Calculated properties

NbW$_2$Mo (010) surface (Immm), 9.0-Å-thick slab
functional: HISS
WF: 4.71 eV

Mn$_2$ZrGe$_2$ (100) surface (I4/mmm), 3.8-Å-thick slab
functional: GGA-PBEsol
remark: doubtful: this method may have relaxed the cell to another structure than the given one
WF: 4.43 eV

LiTl$_2$TiCl$_6$ (10$\bar{1}$0) surface (R$\bar{3}$), 8.0-Å-thick slab
functional: GGA-PBEsol
WF: 4.29 eV

TiTaW2 (F-43m), (110) surface, 6.7 Å film
functional: HSE
WF: 4.84 eV

Nb$_4$InC$_2$P (11$\bar{2}$0) surface (P$\bar{6}$m2), 4.8-Å-thick slab
functional: r²SCAN
WF: 3.95 eV

Ta4In (I4/m), (001) surface, 3.5 Å film
functional: r²SCAN
WF: 3.46 eV

Fe$_7$Co (11$\bar{2}$0) surface (P$\bar{6}$m2), 4.9-Å-thick slab
functional: HSE
remark: doubtful
WF: 4.40 eV

La$_6$PAs$_5$ (010) surface (C2/m), 19.4-Å-thick slab
functional: HSE
WF: 3.51 eV